Simulation summary

In2O3 (cubic, Ia-3) with a substitutional Nb content of 9.5×10²⁰/cm³ (3.12% of In lattice sites), periodic supercell, dopant charge state q = 0, site next to 6 O, undoped r2SCAN cell parameters, site point group 2, SOC not included; HSE06 on r2SCAN geometries (remark: not checked against measurements; another form is close in energy, and other methods may prefer it; its carriers just fill a band of the ordered array, and might be free in a random alloy); mean energy of the lowest Nb d level in the conduction band (above the valence band edge) 4.54 eV; bottom of the lowest Nb d level in the conduction band (above the valence band edge) 4.51 eV; top of the lowest Nb d level in the conduction band (above the valence band edge) 4.57 eV; filling of the lowest Nb d level in the conduction band 0.0 %; share on Nb of the lowest Nb d level in the conduction band 61 %